Simulation summary

ordered Cd0.5Zn0.5Se0.5Te0.5 (#160) by Stillinger-Weber (force field) (remark: without LO-TO splitting) => ω_max(Γ) 301 1/cm